DFT results

T-phase (P42/nmc) Hf0.5Zr0.5O2 (112) film with 8 layers of metal ions and vacuum on both sides, indexed on a 3.6 × 3.6 × 5.2 Å cell, Hf and Zr in alternate planes, with 3 × (O replaced by 2 F) on each face per 37 Å² cell / PBEsol on r2SCAN+rVV10 geometries (remark: not checked against measurements; the film left that phase as it relaxed, and what it became depends on the search; rough, as the bare film leaves this phase) / E(products) − E(reactants) per O replaced by 2 F when the clean slab reacts with HF and liberates H2O -1.909 eV
freestanding (010)-oriented ZrO2 thin film 2 cation layers thick, cut from the ferroelectric orthorhombic Pca2_1 phase, polar axis c, with 2 × (O replaced by 2 F) on each face per 27 Å² cell / r2SCAN on r2SCAN+rVV10 geometries (remark: not checked against measurements; the film left that phase as it relaxed, and what it became depends on the search; rough, as the bare film leaves this phase) / E(products) − E(reactants) per O replaced by 2 F when the clean slab reacts with HF and liberates H2O -2.411 eV
T-phase (P42/nmc) HfO2 (110) film with 4 layers of metal ions and vacuum on both sides, indexed on a 3.6 × 3.6 × 5.2 Å cell, with 2 × (O replaced by 2 F) on each face per 26 Å² cell / PBEsol on r2SCAN+rVV10 geometries (remark: not checked against measurements; the film left that phase as it relaxed, and what it became depends on the search; the bare film was held to its symmetry) / E(products) − E(reactants) per O replaced by 2 F when the clean slab reacts with HF and liberates H2O -2.976 eV